Formula & Space group & Method & Result \\
\hline
Sr$_2$Ca$_6$Pt & Fm$\bar{3}$m & r2SCAN & plasma frequency ω$_p$ 2.90 eV; root-mean-square Fermi velocity 4.88 ×10⁵ m/s; interconnect figure of merit ρλ 29.8 ×10⁻¹⁶ Ω m²; spin polarization of the current 5 % \\
CoNi$_7$Si$_8$ & P$\bar{1}$ & r2SCAN & elastic constant C$_{45}$ 9.6 GPa; elastic constant C$_{46}$ 0.2 GPa; elastic constant C$_{56}$ -0.2 GPa \\